We ran r2SCAN+rVV10 on an aluminum interstitial defect in cadmium telluride (CdTe) (remark: the guest may have taken a host atom's site) and found that its distance between Al and its nearest neighbor Te in the +2 charge state is 2.65 Å and its distance between Al and its nearest neighbor Cd in the +1 charge state is 2.62 Å.
We ran HSE06-D3(BJ)//r2SCAN+rVV10 with a CCSD(T) cluster correction on the etch step (*Si)2SiF2 + F(g) → (*Si)SiF3 + *Si• (F• breaking the Si-Si back bond; once the site has reacted with 1 F2) on Si0.5Ge0.5(100)-(2×1), with one F on each dimer atom (at a site where one Si atom starts bonded to F at 1.59, F at 1.59, Si at 2.34, Si at 2.35 Å, 1.22 nm² cell) (remark: not checked against measurements; its electronic state is in doubt; one random arrangement of the alloy) and found that its E(product) − E(separated reactants) is -3.90 eV.